Calculations on the band of the Si-O stretch of OH bonded to Hf and Si (one mode per cell) at the reacting site after the step O-HfCl(OH)2* + H2O → O-Hf(OH)3* + HCl (earlier: HfCl4 binds at O-H and loses Cl as HCl, then H2O replaces the grafted group's Cl with OH, releasing HCl (twice)) on Q³ α-cristobalite SiO2(101) surface (4.9 SiOH nm⁻²) (1.6 nm² cell) with GGA-PBEsol (remark: such values missed their lab check in r2SCAN+rVV10; the product may have lower forms) yield a wave number (harmonic) of 828 cm-1.